Calculated properties

r²SCAN gives the Li2NiIn (110) surface [F-43m] (10.8 Å film) a surface energy γ of 0.95 J/m^2.
DD-r2SCANH gives a substitutional manganese impurity at the silver site in Ag3NO3Se [R3c] (1 in 12) (remark: doubtful: the moment doesn't fit the electron count, so bands are partly filled on this k-mesh) a calculated widest gap in the density of states around EF of 1.355 eV, a calculated energy gap between occupied and unoccupied states of 0.000 eV, a net μ_spin per cell of 4.75 μ_B and a maximum local spin moment of 4.300 μ_B.
PET-MAD-S 1.6 (machine-learned potential) gives Sn substituting for Sb in Ca4InSb [P4/mmm] (1 in 4) a substitution energy E_sub of 1.18 eV.
r²SCAN predicts that a substitutional germanium impurity at the indium site in AgIn2SbTe2 [Cm] (1 in 12) has a substitution energy E_sub of 1.45 eV.
r²SCAN gives a substitutional lithium impurity at the copper site in Sc5Fe2Cu [Fmmm] (1 in 4) a substitution energy E_sub of 1.08 eV.
r2SCAN+D3(BJ) gives W3SeS4Te [Cm] a hole effective mass mh* harmonically averaged over directions of 0.808 m₀ and an alloy formation enthalpy from the Cm parent compounds W3Se5Te and W3S5Te of -5.288 meV per atom.
r2SCAN+D3(BJ) gives a sheet of Hf2ZrNbS8 [Pm] (1 layer) a cleavage energy of 0.37 J/m^2.
HSE predicts that Tl2LiMnH6 [P-3m1] has a maximum local spin moment of 1.770 μ_B.